Calculated properties

Compound & Symmetry & System & Theory & Remark & Electron affinity χ [eV] & experiment \\
\hline
FeF2 & P42/mnm & (001) surface, 7.1 Å film & PBE & not the ground state & 4.17 & - \\
cristobalite silicon(IV) oxide (001) & P4₁2₁2, #92 & 8.6-Å-thick slab & LDA & - & 4.53 & SiO2 (amorphous): electron affinity = 0.9 eV (300 K, approximate) \\
ordered In₀.₅Ga₀.₅S & R3m, #160 & nanosheet, number of layers: 3 & vdW-DF & doubtful & 5.05 & - \\
MgZnSe2 & P3m1 & (11-20) surface, 10.2 Å film & PBE & - & 3.60 & - \\
ordered Sb₂S₁.₅Te₁.₅ & - & nanosheet & PBE+D3(BJ) & - & 4.72 & - \\
Ga₂AlAs₃ (010) & Imm2, #44 & 12.2-Å-thick slab & PBE0@PBE & - & 3.55 & - \\
rock-salt magnesium monosulfide (001) & Fm-3m, #225 & 15.5-Å-thick slab & r²SCAN & - & 2.25 & - \\
PtPdSe₂S₂ & Pc, #7 & nanosheet, 1-layer & rev-vdW-DF2 & - & 4.54 & - \\
Cd₂PI (11-20) & R3m, #160 & 6.5-Å-thick slab & HSE06@PBE & - & 3.52 & - \\
lanthanum yttriate & - & (010)-cut slab, about 8 Å thick, orientation given in the ordered crystal's axes, with scandium in place of the outermost lanthanum & r²SCAN & - & 1.78 & - \\
zirconium triselenide & - & nanosheet & WC & - & 5.04 & - \\
GeSb2Te4 & R3m & sheet, 1 layer & optB86b-vdW & doubtful & 5.09 & - \\
litharge (plumbous oxide) & - & nanosheet, number of layers: 2 & HSE06@PBE & - & 2.16 & - \\
CdHgS2 & R3m & (11-20) surface, 8.3 Å film & PBEsol & - & 4.64 & - \\
2H-aluminum monophosphide (10-10) & - & 6.7-Å-thick slab & HSE06@PBE & - & 3.57 & - \\
ordered CuIn₀.₅Al₀.₅O₂ (010) & C2/m, #12 & 6.0-Å-thick slab & LDA & - & 4.47 & - \\